Computed values

[PBE0] LiTiPdTl (F-43m): calculated direct band gap = 1.913 eV
[HSE] rubidium dibromoiodate (RbIBr2) (R-3m, No. 166): calculated band gap Eg = 2.91 eV
[r²SCAN] RhPtAl2 (Fm-3m, No. 225): calculated band gap Eg = 0.00 eV
[GGA-PBEsol] Cd3HgSn4S4 (Cm, No. 8): shortest center-to-vertex distance in the Cd coordination polyhedron = 2.699 Å, largest Cd–ligand distance in the first coordination shell = 3.453 Å
[HSEsol] ScZrSnC (P-3m1, No. 164): calculated band gap Eg = 0.00 eV
[PET-MAD-S 1.6 (machine-learned potential)] Pb2Sn2HgSe5 (Cm, No. 8): V/N = 28.6 Å^3/atom
[LDA+SOC] Pb2CGe (P63mc) (remark: doubtful: it includes the strain energy of another functional's geometry): ΔEf = 1.10 eV/atom
[PET-OMat-S (machine-learned potential)] Ba2HfS2Se2 (I4/mmm, No. 139), +2.4% (001) biaxial strain, out-of-plane dimension fixed: softest optical mode frequency at q = 0 (negative if unstable) = 34.76 cm-1
[MACE-MPA-0 (machine-learned potential)] LaFeGa5 (P4/mmm) (remark: not the ground state): ΔEf = -0.37 eV/atom
[LDA+U] CoAsO4 (C2/m, No. 12): calculated direct band gap = 2.740 eV
[r²SCAN] MgBeHg2Te4 (I-42m, No. 121): softest optical mode frequency at q = 0 (negative if unstable) = 30.49 cm-1
[Stillinger-Weber (force field)] Cd4HgS4Te (Imm2, No. 44), +1% (001) biaxial strain: softest optical mode frequency at q = 0 (negative if unstable) = 50.35 cm-1
[HSE] LiRh2Si (Immm, No. 71): calculated band gap Eg = 0.00 eV
[N12] Rb2LiAlF6 (Fm-3m, No. 225): softest optical mode frequency at q = 0 (negative if unstable) = 115.4 cm-1, ⟨ε∞⟩ = 2.088, n_avg (long-wavelength limit, mean over directions) = 1.445, double refraction (ne − no) = 0.000
[r²SCAN] TiTa4NbC6 (P3m1): lattice parameter a = 3.146 Å, unit-cell edge length c = 15.38 Å, density ρ = 11.80 g cm⁻³, mean nearest-neighbour (NN) spacing = 2.217 Å
[r2SCAN+D3(BJ)] MgCdHf2O6 (Amm2, No. 38): mh* (harmonic average over directions) = 0.867 m_0, maximum zone-centre vibrational frequency of the computational cell = 708.7 cm-1
[GGA-PBEsol] KLiMgS2 (I-4m2): bulk modulus B0 = 28 GPa
[GGA-PBEsol] ZrSi5C6 (R3, No. 146), at the lattice parameters of TiSi5C6: softest optical mode frequency at q = 0 (negative if unstable) = 140.8 cm-1, ⟨ε∞⟩ = 9.288, n_avg (long-wavelength limit, mean over directions) = 3.048, double refraction (ne − no) = 0.051
[r²SCAN] YZrPt4Al2 (P-6m2, No. 187): bulk resistivity at room temperature = 22.5 micro-ohm cm
[GGA-PBEsol] Hf3ZrO8 (P2/m, No. 10): isotropic aggregate VS = 3.505 km s⁻¹, Debye temperature derived from elastic moduli = 503.1 K
[GW (G₀W₀@HSE06)] NaScS2 (P-3m1, No. 164): calculated band gap Eg = 3.69 eV
[PET-OMAD-S (machine-learned potential)] wurtzite cadmium monosulfide (P6_3mc, No. 186), +1% uniaxial deformation along [11-20]: direction-averaged lattice contribution to the thermal conductivity at 300 K = 15.00 W m⁻¹ K⁻¹, basal-plane (⊥ c) lattice thermal conductivity at T = 300 K = 14.33 W m⁻¹ K⁻¹, c-axis component of the lattice thermal conductivity tensor at 300 K = 16.35 W m⁻¹ K⁻¹, Tr(κL)/3 at 300 K with zero isotopic mass variance = 15.79 W m⁻¹ K⁻¹; vs expt.: unstrained CdS (P63mc): thermal conductivity = 0.16 W/(cm K) (283 K), thermal conductivity = 20 W/(m K) (along c, 300 K); unstrained CdS (greenockite, P63mc): thermal conductivity = 14 W/(m K) (in the basal plane)
[HSE] ScRhNiIn (F-43m): ΔEf = -0.74 eV/atom
[GGA-PBEsol] In3Al2Sb5 (R3m, No. 160) (remark: without LO-TO splitting): highest optical phonon frequency at Γ = 312 cm-1